First-principles data

Task: estimate the r²SCAN result for CaGe2O5 (space group Pbca, #61).
Answer: density ρ 5.04 g/cm3, decomposition energy (negative if stable) 80 meV per atom and cohesive energy per atom 5.21 eV atom⁻¹
Experimentally, CaGe2O5 (phase not stated) has a density of 4.86 g/cm³.

Q: What does r²SCAN give for GeSi64 (space group P-43m, #215)?
A: The density ρ is 2.38 g/cm3, the decomposition energy (negative if stable) is 70 meV per atom, the cohesive energy per atom is 4.59 eV atom⁻¹ and the DOS at E_F is 0.25 per eV per atom.

Q: What does r²SCAN give for VW2Ni4Pt2 (space group Immm)?
A: The density ρ is 14.95 g/cm3, the decomposition energy (negative if stable) is 42 meV per atom, the cohesive energy per atom is 5.84 eV atom⁻¹ and the DOS at E_F is 0.63 per eV per atom.

Q: What does r²SCAN give for Ag5Pd4 (space group I4/mmm, #139)?
A: The density ρ is 11.04 g/cm3, the decomposition energy (negative if stable) is 5 meV per atom, the cohesive energy per atom is 3.49 eV atom⁻¹ and the DOS at E_F is 0.29 per eV per atom.

Task: estimate the r²SCAN result for Ge2Ru3O10 (space group P-421m, #113).
Answer: density ρ 6.70 g/cm3, decomposition energy (negative if stable) 8 meV per atom and cohesive energy per atom 5.11 eV atom⁻¹

Q: What does r²SCAN give for Ti18Al5Sn7N9 (space group P1)?
A: The density ρ is 5.79 g/cm3, the decomposition energy (negative if stable) is 30 meV per atom, the cohesive energy per atom is 5.43 eV atom⁻¹ and the DOS at E_F is 0.32 per eV per atom.

Q: What does r2SCAN+rVV10 give for Na3SbO (space group Cmc21, #36)?
A: The density ρ is 3.26 g/cm3 and the cohesive energy per atom is 2.88 eV atom⁻¹.

Task: estimate the r²SCAN result for Ti3Ga (space group I4/mmm).
Answer: density ρ 5.41 g/cm3, decomposition energy (negative if stable) 5 meV per atom and DOS at E_F 0.68 per eV per atom

Q: What does r2SCAN+rVV10 give for SnHfLi3N3 (space group P3m1, #156)?
A: The density ρ is 6.30 g/cm3, the decomposition energy (negative if stable) is 43 meV per atom and the cohesive energy per atom is 4.65 eV atom⁻¹.

Q: What does r2SCAN+rVV10 give for CdAg2GeS4 (space group I-4, #82)?
A: The density ρ is 4.84 g/cm3, the decomposition energy (negative if stable) is -7 meV per atom and the cohesive energy per atom is 3.43 eV atom⁻¹.
Measurements on CdAg2GeS4 (orthorhombic) find a density of 4.827 g/cm³ (calculated from X-ray cell).

Task: estimate the r²SCAN result for HfLa2O5 (space group Pnma, #62).
Answer: density ρ 6.79 g/cm3, decomposition energy (negative if stable) 33 meV per atom and cohesive energy per atom 7.33 eV atom⁻¹

Q: What does r²SCAN give for HfCaO3 (space group Cmcm, #63)?
A: The density ρ is 7.12 g/cm3 and the cohesive energy per atom is 6.98 eV atom⁻¹.

Q: What does r²SCAN give for HoNi5Si3 (space group Pnma)?
A: The density ρ is 7.89 g/cm3, the decomposition energy (negative if stable) is -17 meV per atom and the DOS at E_F is 0.43 per eV per atom.

Task: estimate the r2SCAN+rVV10 result for BiHf7Si7BO32 (space group Pmm2).
Answer: density ρ 7.09 g/cm3, decomposition energy (negative if stable) 41 meV per atom and cohesive energy per atom 7.00 eV atom⁻¹

Task: estimate the r2SCANh result for AuMn5Ag6F36 (space group P-1, #2).
Answer: density ρ 4.81 g/cm3 and decomposition energy (negative if stable) 12 meV per atom

Q: What does r2SCAN+rVV10 give for BeCd3Te4 (space group I-42m, #121)?
A: The density ρ is 5.73 g/cm3, the decomposition energy (negative if stable) is 15 meV per atom and the cohesive energy per atom is 2.72 eV atom⁻¹.

Task: estimate the r2SCAN+U result for fresnoite-type V3K2O8.
Answer: density ρ 2.84 g/cm3 and decomposition energy (negative if stable) 12 meV per atom

Task: estimate the r²SCAN result for HgRuV2 (space group P4/nmm, #129).
Answer: density ρ 10.70 g/cm3, decomposition energy (negative if stable) 186 meV per atom, cohesive energy per atom 4.12 eV atom⁻¹ and DOS at E_F 0.60 per eV per atom

Q: What does r2SCAN+rVV10 give for Cd2Zn2PSe2Br (space group P-3m1)?
A: The density ρ is 5.59 g/cm3, the decomposition energy (negative if stable) is 120 meV per atom and the cohesive energy per atom is 2.60 eV atom⁻¹.

Q: What does r²SCAN give for Ac2O3 (space group P-3m1, #164)?
A: The density ρ is 9.09 g/cm3 and the cohesive energy per atom is 6.71 eV atom⁻¹.
In the lab, it shows a density of 9.19 g/cm³ (hexagonal La2O3 type, X-ray diffraction).

Task: estimate the r²SCAN result for LiNb2O4H (space group P21/m, #11).
Answer: density ρ 5.65 g/cm3 and cohesive energy per atom 5.85 eV atom⁻¹

Task: estimate the r2SCAN+rVV10 result for pyrite-type RhSe2.
Answer: density ρ 7.92 g/cm3, decomposition energy (negative if stable) 48 meV per atom, cohesive energy per atom 4.22 eV atom⁻¹ and DOS at E_F 0.76 per eV per atom
In the lab, it shows a density of 8.03 g/cm³ (pyrite, powder, experimental density).

Q: What does r²SCAN give for CdSb2O6 (space group P-31m, #162)?
A: The density ρ is 6.49 g/cm3, the decomposition energy (negative if stable) is -47 meV per atom and the cohesive energy per atom is 4.12 eV atom⁻¹.

Q: What does r2SCAN+rVV10 give for KBC7 (space group P-6m2)?
A: The density ρ is 1.91 g/cm3, the decomposition energy (negative if stable) is 9 meV per atom and the cohesive energy per atom is 6.91 eV atom⁻¹.